Calculated properties

Cs2ZnF5 in No. 123, +1% biaxial strain in the (001) plane
functional: DFT (PBEsol)
strain-induced change in total energy: 0.431 meV atom⁻¹
average of the two in-plane principal stresses (tension taken as positive): 0.294 GPa

Sn2SiGeO8 in No. 119
functional: DFT (r2SCAN)
lowest zone-centre optic mode frequency (negative when imaginary): 114.8 cm-1

Hf2Ti2O in No. 164
functional: DFT (PBEsol)
bulk modulus K: 141 GPa

MgCdZn2TeSe3 in No. 8, +1.5% shear strain between [010] and [001]
functional: DFT (r2SCAN)
static dielectric constant: 9.3